Simulation summary

Pd₂Cu₃Hg₂ [Cmcm, no. 63] by DFT-r2SCAN -> magnetic moment 0.00 μB/atom
Rh₂Pd₆ZnIn₇ (112) [P4/mmm, no. 123] by r²SCAN+rVV10 -> surface energy 1.34 J/m2
La2Au2Ti3O10 [Cmce] by DFT-HSE06 -> theoretical least direct gap 1.28 eV, theoretical band gap with spin-orbit coupling 1.09 eV, density 7.26 g/cm³, energy above competing phases 80 meV/atom
Sc₅Ir₄Ga [P4/m, no. 83] by DFT-r2SCAN -> formation energy -1.03 eV/atom
Ag2In2Se3S [C2] by r²SCAN+rVV10 -> density 5.61 g/cm³, energy above competing phases 2 meV/atom, cohesive energy 3.36 eV/atom
Co₂Ni₂Cu [I4/mmm, no. 139] by DFT-r2SCAN -> bulk modulus 208 GPa
Ba₄Lu₂ScHO₇I₂ [I4mm, no. 107] by DFT-r2SCAN -> electronic permittivity by r2SCAN 4.05
InAl₂Sb₃ [Cc, no. 9] by r²SCAN+rVV10 -> volume 30.8 Å³/atom
Cd₄(NO₃)F₇ (001) [C2/m, no. 12] by HSE06, as a correction to r²SCAN+rVV10 -> ionisation energy by HSE06 9.28 eV, electron affinity by HSE06 at the most stable face 6.22 eV
Ta₃C₂ (011̄8) [R3̄m, no. 166] by DFT-r2SCAN -> surface energy 2.61 J/m2
LiReO4 [I41cd] by DFT-r2SCAN -> bulk modulus 30 GPa
K₄Ba₈SbAs₃O₄ [Pm, no. 6] by DD-RSH-CAM -> theoretical band gap by DD-RSH-CAM 1.38 eV
PdVTe₂ [Pmna, no. 53] by r²SCAN+rVV10 -> volume 23.6 Å³/atom
Pd₉Te₈ [Fm3̄m, no. 225] by DFT-r2SCAN -> density 7.93 g/cm³, energy above competing phases 101 meV/atom, cohesive energy 3.52 eV/atom, states at Fermi level 0.88 per eV per atom
PrIrSi [P4/nmm, no. 129] by DFT-r2SCAN (remark: 4f moments left out) -> magnetic moment 0.00 μB/atom
ThTe₂ [P6̄2m, no. 189] by r²SCAN+rVV10 -> theoretical band gap 0.00 eV
KAg23GdAl7F48 [P1] by DFT-r2SCAN (remark: the magnetic order is undecided) -> largest atomic moment 6.82 μB, magnetisation 0.08 T, lead of parallel spins over the best other order 0.0 meV per magnetic atom
K₇Mo₃O₁₃ (100) [P1̄, no. 2], on: anion by r²SCAN+U -> adsorption energy of H on an anion -2.81 eV
Fe₅(BO₃)₄ [P1̄, no. 2] by r²SCAN+U -> density 4.10 g/cm³
Ta₃VC₄ [Pm3̄m, no. 221] by DFT-PBEsol -> formation energy -0.60 eV/atom
Dy2Pd2O7 [Fd-3m] by DFT-r2SCAN -> volume 11.8 Å³/atom
Ga₂SeO₆ [P4₂/mnm, no. 136] by DFT-HSE06 -> theoretical least direct gap 2.35 eV, theoretical band gap with spin-orbit coupling 2.35 eV
trirutile LiNbWO₆ by DFT-r2SCAN -> theoretical band gap 2.87 eV
Ca₂SnTe₃ (011̄3) [P3̄m1, no. 164] by r²SCAN+rVV10 -> surface energy 0.42 J/m2
InSBr [R3m], (0001) surface by r²SCAN+rVV10 -> surface energy 0.15 J/m2
MoIn₃₁Sn₁₆SbTe₁₅ [P1, no. 1] by r²SCAN+rVV10 -> volume 35.6 Å³/atom
La₃Mg₂Ag₄As₆ [P31m, no. 157] by DFT-r2SCAN -> density 6.30 g/cm³, energy above competing phases 20 meV/atom, cohesive energy 3.83 eV/atom, states at Fermi level 0.34 per eV per atom
BaPbS2 [Amm2] by r²SCAN+rVV10, without spin-orbit coupling, at 300 K -> density-of-states mass of the electrons 1.27 mₑ, density-of-states mass of the holes 0.91 mₑ
MnCo₄Al₅ (110) [P4/mmm, no. 123] by DFT-r2SCAN -> surface energy 2.14 J/m2
LaNiIrGaGe [P4/nmm, no. 129] by DFT (LDA) -> density 10.23 g/cm³, energy above competing phases 30 meV/atom, states at Fermi level 0.79 per eV per atom
Ca₁₈HfOsMo₄O₃₆ [P3̄, no. 147] by DFT-HSE06 -> theoretical band gap 0.98 eV
Zr₂₄IrO₄₇ [P1, no. 1] by DFT-r2SCAN -> formation energy -3.60 eV/atom